Compound & Symmetry & System & Method & Remark & Substitution energy E_sub [eV] \\
\hline
ZrGa2-type TiAl2 & - & silver replacing aluminum (site 1 of 3), 1 out of 24 & PBEsol & - & 0.5 \\
Ga7AlSb8 & Amm2 & Si substituting for Ga (site 3 of 4), 1 in 14 & r2SCAN & doubtful & 1.3 \\
TiO & P-62m & chromium replacing titanium (3-fold site), 1 out of 18 & PBEsol & - & 2.9 \\
Ti2SiAs3 & P-4m2 & Ta substituting for Ti, 1 in 8 & HSE06 & doubtful: it includes the strain energy of another functional's geometry & 0.5 \\
La2ScIr4Sb3 & C222 & silver replacing iridium (site 1 of 3), 1 out of 12 & PBEsol & - & 0.6 \\
infinite-layer SrCuO2 & P4/mmm & iron replacing copper, 1 out of 8 & PBEsol & - & -1.3 \\
Hf3S3Se2Te & P3m1 & arsenic replacing tellurium, 1 out of 4 & r2SCAN+D3(BJ) & doubtful & 1.0 \\
wolframite-type MgMoO4 & P2/c & tin replacing magnesium, 1 out of 4 & HSE06 & - & 4.7 \\
Ti3Al & P63/mmc & gold replacing titanium, 1 out of 18 & HSE06 & doubtful: it includes the strain energy of another functional's geometry & 0.0 \\
stannite-type Cu2HgSnTe4 & - & selenium replacing mercury, 1 out of 4 & MACE-MPA-0+D3(BJ) (machine-learned potential) & - & 1.3 \\
LiSc2NbN4 & Fmm2 & phosphorus replacing nitrogen (next to 1 Li, 1 Nb and 4 Sc), 1 out of 16 & PBEsol & - & 3.6 \\
BaGe2 & Pnma & Tl substituting for Ge (site 1 of 3), 1 in 32 & SevenNet-l3i5 (machine-learned potential) & - & 0.6 \\
La3Sn4Bi & I4/mcm & gallium replacing tin, 1 out of 16 & optPBE-vdW & doubtful: it includes the strain energy of another functional's geometry & 0.0 \\
ordered Ta0.25Nb0.75Al3 & P2/m & gallium replacing aluminum (site 1 of 6), 1 out of 24 & HSE06 & - & 0.1 \\
Ge11SiC4 & Pm & B substituting for C (site 1 of 4), 1 in 8 & HSE06 & doubtful: it includes the strain energy of another functional's geometry & -1.3 \\
Zr2Ta2WC5 & C2/m & hafnium replacing zirconium, 1 out of 6 & PET-OMat-S (machine-learned potential) & - & -0.1 \\
La6IrCo & R-3 & palladium replacing cobalt, 1 out of 4 & PBEsol & - & -0.8 \\
Ir3Zn & I4/mmm & cadmium replacing zinc, 1 out of 8 & HSE06 & - & 1.4 \\
Ba4PdCuZn2 & P-6m2 & magnesium replacing zinc (next to 3 Pd), 1 out of 8 & PBEsol & - & 0.4 \\
InGa2P2Sb & Imm2 & silicon replacing phosphorus (next to 4 Ga), 1 out of 10 & LDA & doubtful: it includes the strain energy of another functional's geometry & 0.9 \\
MgB4 & Pnma & bismuth replacing magnesium, 1 out of 8 & r2SCAN & - & 5.1 \\
MnFe3N4 & I-42m & Cu substituting for Mn, 1 in 4 & PET-OMat-S (machine-learned potential) & - & 2.1 \\
Hf4O & Pm-3m & Ti substituting for Hf (14-fold site), 1 in 32 & PBEsol & - & 0.1 \\
gamma-Ti3O5 & - & bismuth replacing titanium (site 1 of 2), 1 out of 12 & BEEF-vdW & doubtful: it includes the strain energy of another functional's geometry & 5.3 \\